Calculated properties

## corundum-type Mg4Ta2O9 in P-3c1, (10-12) surface
G0W0 from r2SCAN, with the vacuum from r2SCAN results
ionisation energy by G0W0: 8.90 eV
electron affinity by G0W0: 1.95 eV

## Al3SbTe3 in Pmm2, (100) surface
band alignment in G0W0 (on r2SCAN's bands) results
ionisation energy by G0W0: 6.05 eV
electron affinity by G0W0 at the most stable face: 4.16 eV

## LiTlBa2Mg4W2O24P4 in #5, (001)-oriented surface
G0W0 from r2SCAN, with the vacuum from r2SCAN results
ionisation energy by G0W0: 11.02 eV
electron affinity by G0W0: 6.30 eV

## Rb2LiAlAs2 in Ibam, (010) surface
band alignment in G0W0 (on r2SCAN's bands) results
ionisation energy by G0W0: 2.58 eV
electron affinity by G0W0 at the most stable face: 0.00 eV